Computed values

crystal  space group  theory  volume [Å³/atom]
Zn$_{4}$MnOS$_{4}$  Cm, #8  r2SCAN meta-GGA  18.0